| Crystal | Symmetry | System | Functional | Remark | Result |
|---|---|---|---|---|---|
| SnO | P4/nmm | N migration by the interstitial mechanism, tetragonal, charge -1 | r2SCAN meta-GGA | In r2SCAN a form with the displaced host atom further from the guest, or the host further rearranged, lies up to 0.5 eV below the lowest compact form | barrier to migration along the (0 0 1) plane 1.44 eV; upper bound for the barrier height of long-range 3-D migration 2.49 eV |
| hexagonal niobium disilicide | - | migration of the Si vacancy, path: the easiest | r2SCAN on a learned potential's paths | - | activation energy for migration 0.46 eV |